Simulation summary

1. Mn2RuC6N6 in P-31m: HSE (remark: not the ground state) formation energy -0.04 eV per atom